r2SCAN+rVV10 predicts that the reaction GaCl3(g) → GaCl2* + Cl* (dissociative adsorption; the two halves go to opposite ends of two neighbouring dimers) at whichever two nearby dimer atoms give the lowest path (bare Ge and bare Ge) on bare germanium (001) wafer surface, 2×1 reconstructed (surface cell area 2.56 nm²) (remark: other bonds change too) has a zero-point vibrational energy (ZPVE) correction to the reaction energy of the product relative to the separated reactants of 0.03 eV.